Calculated properties

When tetragonal GdScSb (P4/nmm) is calculated with r2SCAN+rVV10, the G is 38.6 GPa, the tensile modulus is 98.3 GPa, the Poisson ratio (ν) is 0.27, the calculated density is 6.92 g/cm^3, the bulk modulus B is 72.6 GPa and the Ranganathan–Ostoja-Starzewski anisotropy index is 0.45.

When monoclinic La6P3OS2 (C2/m) is calculated with r2SCAN+rVV10, the elastic stiffness constant C11 is 179 GPa, the elastic stiffness constant C12 is 38.7 GPa, the elastic stiffness constant C13 is 36.5 GPa, the elastic stiffness constant C22 is 147 GPa, the elastic stiffness constant C23 is 75.0 GPa and the elastic stiffness constant C33 is 143 GPa.

When orthorhombic NH4Cl·NH3 (Pca21) is calculated with r2SCAN+rVV10 shifted to the HSE06 gap, the energy at which direct absorption first reaches 1 per micrometre is 6.58 eV, the computed offset of the absorption onset above the band gap is 0.35 eV, the energy at which direct absorption first reaches 10 per micrometre is 7.02 eV, the direct optical absorption coefficient α at λ = 589 nm is 0.00 per μm and the ideal solar cell efficiency for a 0.5 μm thick absorber with direct absorption only is 0.0 %.

We ran r2SCAN on SrIrCu (Imma) and found that its product of resistivity and electron mean free path along the least favourable axis is 25.5 ×10⁻¹⁶ Ω m² and its transport spin polarization Pt is 4 %.

When tetragonal Ni5AlSi (P4/mmm) is calculated with r2SCAN, the DOS at EF is 0.65 per eV per atom.

When cubic U3Rh3Sb4 (I-43d) is calculated with r2SCAN, the Sb 5s-band center vs. EF (occupied states) is -9.63 eV, the 5p-projected electron count per Sb site in the occupied bands is 3.2 and the Sb 5p-band center vs. EF (occupied states) is -3.05 eV.

When monoclinic Ba5Ag2 (C2/c) is calculated with r2SCAN, the DOS at EF is 1.01 per eV per atom.

We ran r2SCAN on tetragonal La2PtAu3Zn4 (P-4m2) and found that its absorption cross section per unit volume of a small sphere in water from 400 to 700 nm is 26 μm²/μm³ and its absorption cross section per unit volume of a small sphere in water from 700 to 1350 nm is 4.3 μm²/μm³.